- Cs3Fe3O4(SeO4)2 [#5]: GGA-PBE ρ_calc 3.38 g/cc, energy above the lowest-energy combination of other phases 40 meV atom⁻¹, atomization energy per atom 4.24 eV atom⁻¹